r2SCAN predicts that boron substituting for carbon in magnesium lanthanum cobalt carbide (MgLa2CoC) in P4/mmm (on 1 of 6 sublattice sites) has an a of 5.486 Å, a lattice parameter c of 3.682 Å, an average distance from the dopant site to its 2 nearest neighbors of 1.923 Å and a relative variation of the volume per atom of 1.089 %.
HSE06 predicts that neutral gallium on the palladium site (next to 2 Ga, 2 Ge and 8 Pd) in palladium gallium germanide (Pd8Ga2Ge) in Immm (33-atom supercell, referenced to the pure elements) (remark: doubtful: it includes the strain energy of another functional's geometry) has a defect formation enthalpy ΔH_f of -0.68 eV.
HSE06 gives a (11-20)-oriented surface of aluminum tungsten oxide (Al2WO6) in P-31m (4.8 Å thick film) a theoretical band gap of 4.73 eV.
rVV10 predicts that iron substituting for copper in copper manganese bromide (CuMnBr6) in C2/m (on 1 of 4 sublattice sites) has a substitution energy E_sub of -0.79 eV.
HISS gives the (110) surface of IrCoPtAl in P4mm (7.8 Å film) a magnetic moment of 0.60 μ_B/atom.
r2SCAN gives a neutral silicon vacancy in titanium orthosilicate in F-43m (24-atom simulation cell) a cell spin magnetic moment of 4 μ_B.
HSE06 predicts that neutral indium on the palladium site (site 3 of 5) in Zr-Pd-In compound ZrPd14In in P4/mmm (32-atom simulation cell) has an average DOS within approximately ±0.4 eV of the Fermi level of 0.521 states/eV per atom.
TPSS gives SnSi3C in Cm an average DOS within approximately ±0.4 eV of the Fermi level of 0.161 states/eV per atom.